Computed values

beta-gallium oxide, interstitial H neighboring a Ti-for-Ga substitution, charge +1, at a 6-fold site of Ga, C1 symmetry, atom: the defect's H, with 1 O as neighbours / r²SCAN / on-site force constant (stiffest axis, with all other atoms held): 39.9 eV/Å² / on-site force constant (middle axis, with all other atoms held): 4.51 eV/Å² / on-site force constant (softest axis, with all other atoms held): 1.65 eV/Å² / harmonic zero-point energy with H less that with D: 89 meV